{"formula": "tungsten molybdenum selenide W₃MoSe₈", "sg": "P6̄m2, no. 187", "case": "-3% biaxial strain in (0001), no Poisson relaxation", "xc": "PBE+D3(BJ)", "electron effective mass [m_0]": 0.39}